Simulation summary

CaYIn₆ in P4/mmm, No. 123, strontium on the yttrium site (Sr_{Y}), on 1 of 4 sublattice sites
functional: r2SCAN+SOC
D(E) averaged from about 0.4 eV below to about 0.4 eV above EF: 0.448 states/eV per atom

Nb₂Co₇, (001) slab, thickness of about 12 Å, with substitution of the outermost Co by Ru
functional: HSE06
computed bandgap energy: 0.0 eV

Mn2Fe2Co in R-3m, (10-11) surface, 4.2 Å film
functional: PBEsol
remark: doubtful
D(E) averaged from about 0.2 eV below to about 0.2 eV above EF: 1.384 states/eV per atom
spin polarisation near the Fermi level: -20.31 %
highest spin moment of any atom: 2.371 μ_B

MgZnAg4Si2S8 in Amm2
functional: HLE17
remark: doubtful
directionally averaged hole effective mass (harmonic mean): 1.344 m_e

TiNbV in P4/nmm, neutral Nb vacancy, 24-atom cell
functional: r2SCAN
D(E) averaged from about 0.4 eV below to about 0.4 eV above EF: 1.383 states/eV per atom

AuIn₃SnSb in Pmm2, No. 25, germanium on the tin site (Ge_{Sn}), on 1 of 4 sublattice sites
functional: PBEsol
substitution energy: 0.1 eV

Hf₆ZrTi₂ in P6/mmm, No. 191, (101̄0) slab, 8.4-Å-thick slab
functional: r2SCAN
average nearest-neighbour interatomic distance: 2.802 Å
z_max − z_min of the slab's atomic positions: 7.338 Å
minimum nearest-neighbour distance: 2.452 Å

RbK₂IrH₆ in Fm3̄m, No. 225, neutral hydrogen vacancy defect (Vac_{H}), 30 atoms per supercell, pure elements as reference
functional: HSE06
formation energy E_f: 1.5 eV